Simulation summary

| crystal | space group | case | method | remark | surface formation energy [J/m2] |
|---|---|---|---|---|---|
| Cs4MgBi2 | R-3m | (10-17) surface | r²SCAN | - | 0.17 |
| (02-21) TaMo2 surface | P-3m1 | - | r²SCAN | - | 3.20 |
| (112) Li4Ag2BiSb surface | P-4m2 | - | r²SCAN+rVV10 | - | 0.63 |
| ZnPt4S5 | I-4m2 | (105) surface | r²SCAN | may be polar | 0.93 |
| (310) Cs2GaSb2 surface | Pnma | - | r²SCAN+rVV10 | - | 0.29 |
| (21-30) Sc3Ni2In3 surface | P-62m | spin-paired calculation | r²SCAN | - | 1.39 |
| SrTe3O8 | P42/m | (120) surface | r²SCAN+rVV10 | may be polar | 1.04 |
| (211) Zn4P6N12S surface | I-43m | - | r²SCAN | may be polar | 2.14 |
| (100) Ba4Mo6O19 surface | I23 | - | r²SCAN | - | 0.71 |
| Cs3AlBi2 | C2/m | (60-5) surface | r²SCAN+rVV10 | - | 0.24 |
| (001) Y3Ta3OsIr4PtSb6 surface | Pmm2 | - | r²SCAN | may be polar | 1.21 |
| (100) Ba2CdTaO6 surface | Fm-3m | - | r²SCAN+rVV10 | - | 1.32 |
| (111) Os4AlSi3 surface | P4/mmm | - | r²SCAN | - | 2.40 |
| (102) Li4CuAgSb2 surface | I-42d | - | r²SCAN+rVV10 | - | 0.70 |
| (11-21) KAg3Au2 surface | P6/mmm | - | r²SCAN | - | 0.72 |
| Zr3Si2 | P4/mbm | (211) surface | r²SCAN | - | 1.98 |
| (112) LiNiPtSb surface | P4/nmm | spin-paired calculation | GGA-PBEsol | - | 0.85 |
| (116) Cs2AlTe2I surface | I-4m2 | - | r²SCAN | - | 0.21 |
| (100) Y8CP6 surface | Fm-3m | - | r²SCAN | - | 0.82 |
| (0001) Li2Ti3Pd2AuIn3 surface | P3m1 | - | r²SCAN | may be polar | 1.35 |
| (001) Y3Se2S surface | Immm | - | r²SCAN | - | 0.53 |
| CdGa2SnP4 | I-4 | (110) surface | r²SCAN+rVV10 | may be polar | 0.97 |
| GdLu3O6 | Pm | (20-1) surface | r²SCAN | - | 0.97 |
| (01-12) LiBe3NOF8 surface | R3 | - | r²SCAN+rVV10 | perhaps lowered by a distortion | 0.35 |